Calculated properties

SevenNet-0 (machine-learned potential) predicts that monoclinic MgCd2Zn6 in C2/m, monoclinic has a wavenumber of the lowest-lying optical phonon at the Brillouin zone centre (negative if imaginary) of 27.06 cm-1. PET-OMat-S (machine-learned potential) gives tetragonal magnesium scandium selenide (MgSc2Se4) in P-42m, tetragonal a wavenumber of the lowest-lying optical phonon at the Brillouin zone centre (negative if imaginary) of 66.50 cm-1. SevenNet-0 (machine-learned potential) predicts that tetragonal Ce3ZnN in P4/mmm, tetragonal (remark: doubtful: it relaxed to a cell whose proportions differ from the given one's by over 8%) has a wavenumber of the lowest-lying optical phonon at the Brillouin zone centre (negative if imaginary) of 74.87 cm-1. SevenNet-0+D3(BJ) (machine-learned potential) gives tetragonal lead scandium tantalate (Pb2ScTaO6) in P4/mmm, tetragonal a wavenumber of the lowest-lying optical phonon at the Brillouin zone centre (negative if imaginary) of -142.9 cm-1. r2SCAN+D3(BJ) predicts that triclinic C4H8N10O8 in P-1, triclinic (at 2 GPa) has a wavenumber of the lowest-lying optical phonon at the Brillouin zone centre (negative if imaginary) of 65.31 cm-1. DFT-PBEsol gives tetragonal scandium antimonide (ScSb) in P4/mmm, tetragonal a wavenumber of the lowest-lying optical phonon at the Brillouin zone centre (negative if imaginary) of 117.1 cm-1. DFT-PBEsol predicts that tetragonal Sr2Ti2Sb2OF2 in I4/mmm, tetragonal (+1.5% biaxial strain in the (001) plane) has a wavenumber of the lowest-lying optical phonon at the Brillouin zone centre (negative if imaginary) of 76.77 cm-1. PET-OMat-S+D3(BJ) (machine-learned potential) gives InGeS3 in C2/m a wavenumber of the lowest-lying optical phonon at the Brillouin zone centre (negative if imaginary) of 34.53 cm-1. SevenNet-l3i5 (machine-learned potential) gives orthorhombic FeNi5 in Cmmm, orthorhombic a wavenumber of the lowest-lying optical phonon at the Brillouin zone centre (negative if imaginary) of 160.2 cm-1. DFT-PBEsol predicts that RhRu6 in R-3m has a wavenumber of the lowest-lying optical phonon at the Brillouin zone centre (negative if imaginary) of 75.82 cm-1. PET-OMat-S (machine-learned potential) predicts that Cu2HgGeS2Te2 in C2 has a wavenumber of the lowest-lying optical phonon at the Brillouin zone centre (negative if imaginary) of 37.55 cm-1. optB88-vdW predicts that rhombohedral ordered Cd0.5Zn0.5Te in R3m, rhombohedral has a wavenumber of the lowest-lying optical phonon at the Brillouin zone centre (negative if imaginary) of 28.22 cm-1. PET-OMat-S (machine-learned potential) predicts that monoclinic Cu2CdPbS3Te in Cm, monoclinic has a wavenumber of the lowest-lying optical phonon at the Brillouin zone centre (negative if imaginary) of 48.66 cm-1. MACE-MPA-0 (machine-learned potential) gives tetragonal Pd2InSn in P4/mmm, tetragonal a wavenumber of the lowest-lying optical phonon at the Brillouin zone centre (negative if imaginary) of 42.22 cm-1. MACE-MPA-0 (machine-learned potential) gives cubic Ta6IrRh in Pm-3, cubic a wavenumber of the lowest-lying optical phonon at the Brillouin zone centre (negative if imaginary) of 82.77 cm-1. DFT-PBEsol predicts that orthorhombic Mg2LiCd3Cu2 in C222, orthorhombic has a wavenumber of the lowest-lying optical phonon at the Brillouin zone centre (negative if imaginary) of 48.20 cm-1. DFT-PBEsol gives MnWB in P4/mbm a wavenumber of the lowest-lying optical phonon at the Brillouin zone centre (negative if imaginary) of 136.5 cm-1. DFT-PBEsol gives tetragonal Ta4Pd in I4/m, tetragonal a wavenumber of the lowest-lying optical phonon at the Brillouin zone centre (negative if imaginary) of 122.2 cm-1. SevenNet-0 (machine-learned potential) predicts that tetragonal LaNd2SnO in P4/mmm, tetragonal has a wavenumber of the lowest-lying optical phonon at the Brillouin zone centre (negative if imaginary) of 38.61 cm-1. HSE06+D3 predicts that tetragonal CHN in I4mm (at 2 GPa) has a wavenumber of the lowest-lying optical phonon at the Brillouin zone centre (negative if imaginary) of 250.2 cm-1. PET-MAD-S 1.6+D3(BJ) (machine-learned potential) predicts that C18H10Br2N2O4 in P21/c (remark: doubtful: the cell's symmetry or starting geometry may have kept it from a lower structure) has a wavenumber of the lowest-lying optical phonon at the Brillouin zone centre (negative if imaginary) of 25.22 cm-1. r2SCAN+D3(BJ) gives C12H11Cl3CoN6 in P-1 (at 3 GPa) a wavenumber of the lowest-lying optical phonon at the Brillouin zone centre (negative if imaginary) of 29.46 cm-1. SevenNet-0 (machine-learned potential) predicts that tetragonal Ti4Ru in I4/m, tetragonal has a wavenumber of the lowest-lying optical phonon at the Brillouin zone centre (negative if imaginary) of 85.88 cm-1. DFT-r2SCAN predicts that Ga2AlAsP2 in C2221 has a wavenumber of the lowest-lying optical phonon at the Brillouin zone centre (negative if imaginary) of 93.37 cm-1, an average high-frequency dielectric constant of 9.135 and a polarization-averaged long-wavelength refractive index of 3.022.